Computed values

transition-state theory on rev-vdW-DF2//r2SCAN+rVV10 gives the reaction PCl3 → PCl2* + Cl* on non-crystalline HfO2 with 6.7 surface OH groups per square nanometer (1.19 nm² cell, gas at 10 Pa) (remark: this method missed its lab check on sticking probabilities; an unconfirmed saddle; one patch of a glass that a learned potential made; other bonds change too; with estimated vibrations) a Arrhenius activation energy of the reaction from the adsorbed state (250 °C) of 0.32 eV, a log10 of the rate constant of the reaction from the adsorbed state in s⁻¹ (250 °C) of 7.8, a log10 of the reverse rate constant in s⁻¹ (250 °C) of -1.6 and a log10 of the forward rate per site in s⁻¹, ignoring the reverse reaction (250 °C) of 1.3.
transition-state theory on rev-vdW-DF2//r2SCAN+rVV10 predicts that the reaction OH* + Hacac → acac* + H2O (Hacac = acetylacetone (enol)) on OH-terminated wz-CoO(0001), 5.7 bridge-bonded OH per nm², a model for cobalt's native oxide (1.40 nm² cell, gas at 10 Pa) (remark: this method missed its lab check on sticking probabilities; this method nearly closes the oxide's gap) has a Arrhenius activation energy of the reaction from the adsorbed state (250 °C) of 0.17 eV, a log10 of the rate constant of the reaction from the adsorbed state in s⁻¹ (250 °C) of 11.0, a log10 of the reverse rate constant in s⁻¹ (250 °C) of 5.3 and a log10 of the reaction probability per collision (250 °C) of -2.0.
transition-state theory on optB88-vdW//r2SCAN+rVV10 gives the reaction [C2H3O2]* + WF6 → F* + [C2H3O2]WF5* at a full inhibitor layer of acetic acid (bound by AcOH → C2H3O2* + ½ H2; 5.6 per nm²), less one molecule per cell, on pristine (100) surface of TiN (1.78 nm² cell, gas at 10 Pa) (remark: not checked against measurements; from a constrained structure, not a true saddle; with estimated vibrations) a Arrhenius activation energy of the reaction from the adsorbed state (400 °C) of 1.99 eV, a log10 of the rate constant of the reaction from the adsorbed state in s⁻¹ (400 °C) of -1.7 and a log10 of the forward rate per site in s⁻¹, ignoring the reverse reaction (400 °C) of -1.7.
transition-state theory on HSE06-D3(BJ)//r2SCAN+rVV10 predicts that the reaction O-H* + HfCp(NMe2)3 → O-Hf(C5H5)(NMe2)2* + HNMe2 (HfCp(NMe2)3 = (cyclopentadienyl)tris(dimethylamido)hafnium) on hydroxylated m-ZrO2(-111) with 4.5 bridging OH/nm² (1.33 nm² cell, gas at 10 Pa) (remark: r2SCAN+rVV10 missed its lab check on sticking probabilities; a lower, reacted state exists; includes a rearrangement of the surface) has a Arrhenius activation energy of the reaction from the adsorbed state (250 °C) of 0.01 eV and a log10 of the rate constant of the reaction from the adsorbed state in s⁻¹ (250 °C) of 13.0.
transition-state theory on optB88-vdW//r2SCAN+rVV10 gives the reaction [C8H17O3P]H* + MoCl5 → [C8H17O3P]MoCl4* + HCl at a full inhibitor layer of octylphosphonic acid (bound by OctPO3H2 + NH2* → PC8H18O3* + NH3; 4.3 per nm²) on amorphous Si3N4 with surface densities of 4.3 NH2 and 4.3 NH per nm² (1.16 nm² cell, gas at 10 Pa) (remark: not checked against measurements; from a constrained structure, not a true saddle; its edge-sharing tetrahedra may be unusually reactive; one patch of a glass that a learned potential made; the products lie above the transition state; the slab has a lower form; with estimated vibrations) a Arrhenius activation energy of the reaction from the adsorbed state (400 °C) of 2.38 eV, a log10 of the rate constant of the reaction from the adsorbed state in s⁻¹ (400 °C) of -7.1 and a log10 of the reaction probability per collision (400 °C) of -19.4.
transition-state theory on r2SCAN+rVV10 gives the reaction Ta(NtBu)(NMe2)3 → Ta(NtBu)(NMe2)2* + NMe2* (Ta(NtBu)(NMe2)3 = (tert-butylimido)tris(dimethylamido)tantalum) at a full inhibitor layer of aniline (bound by aniline → C6H6N* + ½ H2; 2.0 per nm²), less one molecule per cell, on clean W(110) surface (1.48 nm² cell, gas at 10 Pa) (remark: not checked against measurements; an unconfirmed saddle; with estimated vibrations) a Arrhenius activation energy of the reaction from the adsorbed state (250 °C) of 0.21 eV, a log10 of the prefactor of the reaction from the adsorbed state in s⁻¹ (250 °C) of 13.1, a log10 of the rate constant of the reaction from the adsorbed state in s⁻¹ (250 °C) of 11.1, a log10 of the reverse rate constant in s⁻¹ (250 °C) of 11.8 and a log10 of the forward rate per site in s⁻¹, ignoring the reverse reaction (250 °C) of 4.1.
transition-state theory on rev-vdW-DF2//r2SCAN+rVV10 gives the reaction [C2H5O]* + MoCl5 → Cl* + [C2H5O]MoCl4 at a full inhibitor layer of ethanol (bound by EtOH + OH* → C2H5O* + H2O; 4.1 per nm²), less one molecule per cell, on non-crystalline TiO2 with 4.1 surface OH groups per square nanometer (1.46 nm² cell, gas at 10 Pa) (remark: not checked against measurements; from a constrained structure, not a true saddle; one patch of a glass that a learned potential made; the products lie above the transition state; with estimated vibrations) a Arrhenius activation energy of the reaction from the adsorbed state (400 °C) of 0.50 eV, a log10 of the rate constant of the reaction from the adsorbed state in s⁻¹ (400 °C) of 9.4 and a log10 of the reaction probability per collision (400 °C) of -0.3.
transition-state theory on optB88-vdW//r2SCAN+rVV10 gives the reaction O-H* + Ru(acac)3 → O-Ru(acac)2* + Hacac (Ru(acac)3 = tris(acetylacetonato)ruthenium) at a full inhibitor layer of acetic acid (bound by AcOH + OH* → C2H3O2* + H2O; 3.4 per nm²) on amorphous SiO2 with 4.1 OH per nm² (1.45 nm² cell, gas at 10 Pa) (remark: not checked against measurements; an unconfirmed saddle; crowded by its periodic images; one patch of a glass that a learned potential made; the slab has a lower form; with estimated vibrations) a Arrhenius activation energy of the reaction from the adsorbed state (250 °C) of 2.46 eV and a log10 of the rate constant of the reaction from the adsorbed state in s⁻¹ (250 °C) of -13.2.
transition-state theory on r2SCAN+rVV10 predicts that the reaction [C6H5N]H* + Hf(NMe2)4 → [C6H5N]Hf(NMe2)3* + HNMe2 (Hf(NMe2)4 = tetrakis(dimethylamido)hafnium) at a full inhibitor layer of aniline (bound by aniline + OH* → C6H6N* + H2O; 4.5 per nm²) on non-crystalline Al2O3 with 7.2 surface OH groups per square nanometer (1.11 nm² cell, gas at 10 Pa) (remark: not checked against measurements; from a constrained structure, not a true saddle; one patch of a glass that a learned potential made; the slab has a lower form; with estimated vibrations) has a Arrhenius activation energy of the reaction from the adsorbed state (250 °C) of 5.00 eV, a log10 of the prefactor of the reaction from the adsorbed state in s⁻¹ (250 °C) of 9.9, a log10 of the rate constant of the reaction from the adsorbed state in s⁻¹ (250 °C) of -38.3 and a log10 of the reaction probability per collision (250 °C) of -51.5.
transition-state theory on rev-vdW-DF2//r2SCAN+rVV10 predicts that the reaction Ru(dmpd)2 → C14H21Ru* + H* (by C-H scission; Ru(dmpd)2 = bis(2,4-dimethylpentadienyl)ruthenium) on bare C54 TiSi2(001) surface (1.57 nm² cell, gas at 10 Pa) (remark: this method missed its lab check on sticking probabilities; a higher saddle may lie on the way; crowded by its periodic images; includes a rearrangement of the surface; other bonds change too; the adsorbed molecule has a nearly broken bond; the slab has a lower form) has a Arrhenius activation energy of the reaction from the adsorbed state (250 °C) of 0.99 eV and a log10 of the rate constant of the reaction from the adsorbed state in s⁻¹ (250 °C) of 2.1.
transition-state theory on rev-vdW-DF2//r2SCAN+rVV10 predicts that the reaction O-H* + Hf(NMe2)4 → O-Hf(NMe2)3* + HNMe2 (Hf(NMe2)4 = tetrakis(dimethylamido)hafnium) at a full inhibitor layer of (dimethylamino)trimethylsilane (bound by SiMe3(NMe2) + H* → SiC3H9* + C2H7N; 2.5 per nm²), less one molecule per cell, on native-oxide model for ruthenium consisting of a disordered RuO2 layer on Ru(0001) with 3.8 OH per square nanometre (1.57 nm² cell, gas at 10 Pa) (remark: not checked against measurements; from a constrained structure, not a true saddle; its electronic state is in doubt; one patch of a glass that a learned potential made; the top may be a constrained point on the way into the layer; with estimated vibrations) has a Arrhenius activation energy of the reaction from the adsorbed state (250 °C) of 0.59 eV, a log10 of the rate constant of the reaction from the adsorbed state in s⁻¹ (250 °C) of 6.3, a log10 of the reverse rate constant in s⁻¹ (250 °C) of -3.3 and a log10 of the reaction probability per collision (250 °C) of -5.7.
transition-state theory on optB88-vdW//r2SCAN+rVV10 gives the reaction Ru(EtCp)2 → C14H17Ru* + H* (by C-H scission; Ru(EtCp)2 = bis(ethylcyclopentadienyl)ruthenium) at a full inhibitor layer of trichloro(propyl)silane (bound by Si(nPr)Cl3 → SiC3H7Cl* + 2 Cl*; 1.3 per nm²), less one molecule per cell, on clean Ru(0001) surface (1.57 nm² cell, gas at 10 Pa) (remark: not checked against measurements; with estimated vibrations) a Arrhenius activation energy of the reaction from the adsorbed state (250 °C) of 0.48 eV, a log10 of the rate constant of the reaction from the adsorbed state in s⁻¹ (250 °C) of 8.5, a log10 of the reverse rate constant in s⁻¹ (250 °C) of 6.8 and a log10 of the reaction probability per collision (250 °C) of 0.0.